Crystal, Symmetry, Method, Remark, Lattice thermal conductivity along a at 300 K by the Boltzmann equation in r2SCAN [W/(m K)], Lattice thermal conductivity along b at 300 K by the Boltzmann equation in r2SCAN [W/(m K)], Lattice thermal conductivity along c at 300 K by the Boltzmann equation in r2SCAN [W/(m K)], Mean lattice thermal conductivity with one isotope of each element at 300 K by the Boltzmann equation in r2SCAN [W/(m K)], Lattice thermal conductivity in r2SCAN with dispersion forces at 300 K in the best direction [W/(m K)]
Si₂Se, No. 63, r²SCAN+D4, without scattering by electrons, 27.42, 1.69, 33.79, 22.70, 33.8